Computed values

- WC-type ZrTe, +3% strain applied along the [1-100] axis: DFT-PBEsol mean Fermi speed 2.729 10⁵ m/s, total energy per atom referenced to zero strain 5.893 meV per atom, uniaxial tensile stress (negative in compression) 2.715 GPa
- C1 Ti2 in P-3m1: DFT-r2SCAN elastic stiffness coefficient c13 44.62 GPa, elastic stiffness coefficient c33 275.7 GPa, elastic stiffness coefficient c44 18.78 GPa, ν_VRH 0.326
- LiScSn2O6 in R3: DFT-PBEsol CBM effective mass 0.42 m0
- F6 Ni1 Ta1 in I4/mmm: DFT-r2SCAN total magnetic moment per atom 0.12 Bohr magnetons per atom
- ordered In0.5Al0.5P0.25Sb0.75 in P-4m2: DFT-PBEsol polycrystalline transverse sound velocity 2.374 km s⁻¹, θ_D from the mean sound velocity 254.9 K
- Ba1 In1 O6 Sb1 Sr1 in F-43m: DFT-r2SCAN E_f -2.44 eV atom⁻¹
- Cr1 Cs3 O8 in I-42m: RS-DDH total magnetic moment per atom 0.08 Bohr magnetons per atom
- Hf6 Pb2 Rh1 in P-62m, +1% strain applied along the [0001] axis: DFT-PBEsol volume 21.1 Å3/atom
- La2 Pd1 in Pnma: DFT-r2SCAN E_f -0.58 eV atom⁻¹
- Be1 Cd1 Ge1 O4 in I-4: r2SCAN+D3(BJ) calculated band gap 3.12 eV
- LuZrN2 in P4/mmm: DFT-PBEsol θ_D from the mean sound velocity 589.8 K
- Cd2 Mg1 S1 Se2 in P-3m1: DFT-r2SCAN CBM effective mass 0.24 m0
- C7H10O5 in P21, P = 3 GPa: r2SCAN+D3(BJ) (remark: without LO-TO splitting) highest-frequency Γ mode without LO–TO splitting 3268 cm⁻¹
- Ba6 Ni5 O15 in R32, P = 9 GPa: mBJ total magnetic moment per atom 0.08 Bohr magnetons per atom
- Br3 V1 in C2/m, ferromagnetic (100) sheets with alternating magnetization: rVV10 total magnetic moment per atom 0.00 Bohr magnetons per atom
- Co1 Fe5 Mn1 Pt1 in Amm2, P = 7.5 GPa: DFT-r2SCAN total magnetic moment per atom 2.37 Bohr magnetons per atom